Computed values

CaRu2C2 in Fddd; MACE-MPA-0 (machine-learned potential); heat of formation: -0.10 eV/atom
Pb1 S2 in No. 140; PET-OMat-S (machine-learned potential); heat of formation: -0.32 eV/atom